Calculated properties

## MgTi (space group Cmme)
r2SCAN results
ΔH<sub>f</sub>: 0.03 eV atom⁻¹